First-principles data

We ran DFT (r2SCAN) on Ga3Ag2La3 (Cmcm, No. 63) and found that its electronic density of states at the Fermi level N(E_F) is 0.69 per eV per atom.

When Bi5LaCa2 (I4/mmm, No. 139) is calculated with r²SCAN+rVV10, the wavelength at the reflectance minimum is 510 nm and the reflectance R(λ_dip) is 48 %.

When Sn2GaPd8 (Immm, No. 71) is calculated with DFT (r2SCAN), the orbital-resolved DOS at E_F for Pd 4d (eV⁻¹ per Pd atom) is 0.25, the orbital-resolved DOS at E_F for Ga 4s (eV⁻¹ per Ga atom) is 0.060, the orbital-resolved DOS at E_F for Ga 4p (eV⁻¹ per Ga atom) is 0.34, the orbital-resolved DOS at E_F for Sn 5s (eV⁻¹ per Sn atom) is 0.063 and the orbital-resolved DOS at E_F for Sn 5p (eV⁻¹ per Sn atom) is 0.46.

When NbNi6Al (P-6m2) is calculated with DFT (r2SCAN), the Nb 4d orbital occupancy per atom is 4.4, the barycentre of the filled part of the Nb 4d band referenced to the Fermi energy is -3.37 eV, the Ni 3d orbital occupancy per atom is 8.8, the barycentre of the filled part of the Ni 3d band referenced to the Fermi energy is -2.09 eV, the Al 3p orbital occupancy per atom is 2.5 and the barycentre of the filled part of the Al 3p band referenced to the Fermi energy is -4.15 eV.

When Er3PrS6 (P2_1/m, No. 11) is calculated with DFT (r2SCAN), the Pr 5d orbital occupancy per atom is 1.8, the Er 5d orbital occupancy per atom is 1.8, the S 3p orbital occupancy per atom is 4.7 and the occupied S 3p band centre relative to the VBM is -2.21 eV.

When C10H16BrCuN4Se2 (C2/c, No. 15) is calculated with r²SCAN+rVV10, the formation energy from the elements is -0.1 eV atom⁻¹.

We ran DFT (r2SCAN) on AgPd8Sr3 (R3m, No. 160) and found that its formation energy from the elements is -0.5 eV atom⁻¹.

When CrVTi (Imma, No. 74) is calculated with DFT (r2SCAN), the stiffness matrix element C11 is 258 GPa, the stiffness matrix element C12 is 134 GPa, the stiffness matrix element C13 is 169 GPa, the stiffness matrix element C22 is 232 GPa, the stiffness matrix element C23 is 155 GPa and the stiffness matrix element C33 is 239 GPa.

When AgBF4 (Pnma) is calculated with DFT (r2SCAN), the Ag 4d orbital occupancy per atom is 10, the occupied Ag 4d band centre relative to the VBM is -0.36 eV, the B 2p orbital occupancy per atom is 0.8, the occupied B 2p band centre relative to the VBM is -6.62 eV, the F 2p orbital occupancy per atom is 5.5 and the occupied F 2p band centre relative to the VBM is -4.44 eV.

When V3Ta2Ge (R-3m, No. 166) is calculated with DFT (r2SCAN), the calculated band gap E_g is 0.0 eV.

When RhTi2Zr (Immm, No. 71) is calculated with DFT (r2SCAN), the orbital-resolved DOS at E_F for Zr 4d (eV⁻¹ per Zr atom) is 0.53, the orbital-resolved DOS at E_F for Ti 3d (eV⁻¹ per Ti atom) is 0.90 and the orbital-resolved DOS at E_F for Rh 4d (eV⁻¹ per Rh atom) is 0.37.

We ran r²SCAN+rVV10 on SrNa4Ge2Se6 (C2, No. 5) and found that its energy offset between the first and second valence bands is 0.09 eV.

We ran hybrid DFT (HSE06) on InAcO2Se (P2_1/m, No. 11) and found that its calculated minimum direct band gap is 2.68 eV, its calculated band gap in the presence of spin-orbit coupling is 2.50 eV and its calculated E_g^dir (with SOC) is 2.61 eV.

We ran r²SCAN+rVV10 on C13H16O5 (C2, No. 5) and found that its V/N is 8 Å^3/atom.

When La6PtAu2N (P21/c) is calculated with DFT (r2SCAN), the density of states at the Fermi energy including spin-orbit interaction is 0.78 per eV per atom.

We ran DFT (r2SCAN) on Sr3Cu4Ga2 (C2/m) and found that its shear elastic modulus is 23.6 GPa, its modulus of elasticity is 61.2 GPa, its Poisson's ratio is 0.29, its theoretical density is 5.47 g/cm3, its bulk modulus B is 48.8 GPa and its elastic anisotropy (universal index) is 1.6.

We ran DFT (r2SCAN) on Ti3Al5 (Cmmm) and found that its interband contribution to ε_2 at 3 eV is 15 and its interband contribution to ε_2 at 5 eV is 12.

We ran r²SCAN+U on Rb2CuC2O6 (Fdd2, No. 43) and found that its V/N is 15 Å^3/atom.

Measurements on Ca3AlSb3 (Pnma) find a bulk modulus of 39.1 GPa (speed of sound). We ran r²SCAN+rVV10 on Ca3AlSb3 (Pnma) and found that its bulk modulus B_0 is 43 GPa.

When Zn4Pt2Ca (P4_2/mnm, No. 136) is calculated with DFT (r2SCAN), the shortest Pt–Zn distance is 2.57 Å and the shortest Ca–Pt distance is 2.96 Å.

We ran r²SCAN+rVV10 on C4H8N2O6U (C2/c) and found that its formation energy from the elements is -0.9 eV atom⁻¹.

When Y2RaSi2O7F2 (P-1, No. 2) is calculated with DFT (r2SCAN), the formation energy from the elements is -3.6 eV atom⁻¹.

We ran DFT (r2SCAN) on CrGa2InSe6 (C2/c, No. 15) and found that its calculated band gap E_g is 0.7 eV.

We ran DFT (r2SCAN) on Zn5Cr (P-62m, No. 189) and found that its V/N is 14 Å^3/atom.